Calculated properties

With TPSS, we obtain for OsV₅ (space group Cmmm) a density of states within about 0.2 eV of the Fermi level of 1.006 states/eV per atom.
Calculations on Y2SiS (space group P4/mmm) (on the lattice of Y2SiSe) with HSEsol (remark: without LO-TO splitting) yield a highest zone-center phonon of 296 cm-1.